Simulation summary

Q: What does PET-OMat-S (machine-learned potential) give for B2 CoTi (Pm3̄m) (biaxial ε_∥ = +1%, (110) plane)?
A: The average volume per atom is 13.4 Å3/atom.

Task: estimate the DFT (PBEsol) result for Sr2Zn4AlGaGe2 (Amm2) (remark: doubtful: it relaxed to a cell whose proportions differ from the given one's by over 8%).
Answer: average volume per atom 19.7 Å3/atom